Computed values

crystal, space group, measured, method, remark, result
Al2SbBi, I-42d, -, r2SCAN, -, G_Hill 29.33 GPa; Young's modulus E in the Hill approximation 73.63 GPa; C11 77.20 GPa; C12 36.41 GPa; C13 36.60 GPa
NaCl-type thallous bromide, -, "TlBr (Pm-3m): shear modulus 8.7 GPa, Young's modulus 23 GPa", PBEsol, -, G_Hill 7.37 GPa; Young's modulus E in the Hill approximation 19.79 GPa; C11 48.96 GPa; C12 7.05 GPa; C44 2.99 GPa; max. Γ phonon freq. (computed cell) 56.72 cm-1
Hf2N4Ti3, P-3m1, -, SevenNet-0 (machine-learned potential), -, G_Hill 80.98 GPa; Young's modulus E in the Hill approximation 212.8 GPa; C11 321.6 GPa; C12 127.0 GPa; C13 132.6 GPa; C33 286.7 GPa
BaCdOSe, P63mc, -, PBEsol, -, G_Hill 20.77 GPa; Young's modulus E in the Hill approximation 54.86 GPa; C11 89.10 GPa; C12 48.40 GPa; C13 35.38 GPa
As2LiO6Ru, R3, -, PBEsol, not the ground state, G_Hill 12.94 GPa; Young's modulus E in the Hill approximation 34.57 GPa; C11 104.9 GPa; C12 46.36 GPa; C13 1.99 GPa; C33 48.23 GPa
CN2NbTa5, P3m1, -, PBEsol, -, G_Hill 134.5 GPa; Young's modulus E in the Hill approximation 347.1 GPa; C11 466.1 GPa; C12 149.9 GPa; C13 194.4 GPa; C33 473.5 GPa
Cl3GaI2Na4, Cm, -, PBEsol, -, G_Hill 10.52 GPa; Young's modulus E in the Hill approximation 27.05 GPa; max. Γ phonon freq. (computed cell) 191.8 cm-1; enthalpy of mixing ΔH_mix from the C2/m end members Na4GaI5 and Na4GaCl5 25.61 meV atom⁻¹; νH 0.285; isotropic aggregate VP 3.296 km/s
BaO6Sc2Sn, R3, -, MACE-MPA-0 (machine-learned potential), -, G_Hill 57.83 GPa; Young's modulus E in the Hill approximation 150.2 GPa; C11 236.7 GPa; C12 92.24 GPa; C13 72.36 GPa; C33 185.9 GPa
As2Bi3Ga2In3, R3m, -, PBEsol, -, G_Hill 18.45 GPa; Young's modulus E in the Hill approximation 48.63 GPa; C11 71.44 GPa; C12 34.61 GPa; C13 27.54 GPa; C33 77.97 GPa
Si2Ti3V, Cmmm, -, SevenNet-l3i5 (machine-learned potential), doubtful: it relaxed to a cell whose proportions differ from the given one's by over 8%, G_Hill 43.41 GPa; Young's modulus E in the Hill approximation 118.3 GPa; νH 0.363; isotropic aggregate VP 6.546 km/s; polycrystalline transverse sound velocity 3.033 km/s; θD from the mean sound velocity 415.1 K
Ba2Cl2HgO2, C2/m, -, MACE-MPA-0+D3(BJ) (machine-learned potential), -, G_Hill 14.29 GPa; Young's modulus E in the Hill approximation 38.21 GPa; νH 0.337; isotropic aggregate VP 3.253 km/s; polycrystalline transverse sound velocity 1.612 km/s; θD from the mean sound velocity 184.4 K
Al3Pt4Sn5, P-43m, -, PET-OMAD-S (machine-learned potential), -, G_Hill 25.74 GPa; Young's modulus E in the Hill approximation 71.68 GPa; max. Γ phonon freq. (computed cell) 251.0 cm-1; enthalpy of mixing ΔH_mix from the Fm-3m end members PtSn2 and PtAl2 11.46 meV atom⁻¹; νH 0.392; isotropic aggregate VP 3.810 km/s
Cl3CsRb2, P-3m1, -, LDA, -, G_Hill 9.11 GPa; Young's modulus E in the Hill approximation 23.94 GPa; C11 33.55 GPa; C12 12.21 GPa; C13 18.51 GPa
NaCd2GaSe4, I-42m, -, PET-MAD-S 1.6 (machine-learned potential), -, G_Hill 12.22 GPa; Young's modulus E in the Hill approximation 33.33 GPa; C11 59.06 GPa; C12 35.20 GPa; C13 36.25 GPa; C33 41.26 GPa
BIn4Sb5, Imm2, -, PET-OMAD-S (machine-learned potential), -, "G_Hill 21.41 GPa; Young's modulus E in the Hill approximation 55.80 GPa; νH 0.303; hardness (Vickers, empirical estimate) 3.233 GPa; isotropic aggregate VP 3.591 km/s; polycrystalline transverse sound velocity 1.909 km/s"
SnGeSe4, C2/m, -, LDA, -, G_Hill 17.39 GPa; Young's modulus E in the Hill approximation 45.59 GPa; νH 0.311